DFT results

Q: What does r2SCAN+rVV10 give for a free-standing (110) film of 4 cation layers cut from polar orthorhombic (Pca21) Hf0.5Zr0.5O2 (polar axis c, Hf and Zr in alternate planes, bare) (remark: not checked against measurements)?
A: The diagonal component of the surface stress tensor along the 5.06 Å cell edge (tension positive) is -2.94 N/m, the surface stress f_⊥ (perpendicular to the 5.06 Å cell edge, positive for tension) is 0.98 N/m and the absolute off-diagonal component of the surface stress tensor, with one axis along the 5.06 Å cell edge is 0.01 N/m.